DFT results

α-cristobalite SiO2(101) surface with 4.9 single silanol groups per nm², band of the Si-O stretch of OH bonded to Hf and Si (one mode per cell) at the reacting site after the step O-HfCl3* + H2S → O-HfCl2(SH)* + HCl (earlier: HfCl4 binds at O-H and loses Cl as HCl), 1.6 nm² cell by rev-vdW-DF2 (remark: the product may have lower forms) → average length of the stretching bonds 1.690 Å